First-principles data

According to DFT-HSE06, Sr incorporated on the Hf sublattice paired with an O vacancy in hafnium oxide in Pca21 (charge +1, spin 1/2, on the O site with 3 Hf at a mean 2.10 Å, about C1 symmetry, nucleus: Hf with 7 O at 2.05 to 2.26 Å, 2.08 Å from the atom with the most spin) (remark: this charge is never the stable one; the electron may be partly the host's own) has a site spin magnetisation (Voronoi-cell integration) of -0.014 electrons, a s contribution to the site's PAW-sphere spin magnetisation of -0.001 electrons, a site-projected net spin of p character (PAW sphere) of -0.001 electrons and a Nd↑ − Nd↓ in the atom's PAW sphere of -0.013 electrons.

At the RPBE on r2SCAN geometries level, Ir incorporated on the C sublattice in dimolybdenum carbide in Pbcn (remark: not checked against measurements) shows a dissolution energy of Ir with bulk Ir and diamond as reference states of 4.93 eV.